DFT results

OH-terminated bixbyite In2O3(111) with a bridging OH density of 3.4 nm⁻², surface In atom (bonded to 5 O, and to N of the adsorbate; 1.3 Å below the adsorbate-free surface's top heavy atom; one of 2 alike) beside the adsorbed product of the step OH* + NH3 → NH2* + H2O, surface coverage 0.56 nm⁻²; PBEsol ΔSCF on r²SCAN+rVV10 geometries (remark: the product may have lower forms); In 3d5/2 binding energy shift relative to the substrate peak 0.13 eV